First-principles data

We ran r2SCAN+rVV10 on WCl5 adsorbed on amorphous SiO$_2$ with 4.1 OH/nm² (slab cell with a surface area of 1.45 nm²) (remark: one patch of a glass that a learned potential made; the slab has a lower form) and found that its Δμ$_z$ of the cell on adsorption, with z along the outward normal and positive meaning positive end outward is -0.20 e Å, its zero-point energy (ZPE) contribution to the adsorption energy is 0.01 eV and its adsorption entropy from harmonic vibrational frequencies at 250 °C and 1 bar is -195 J/(mol K).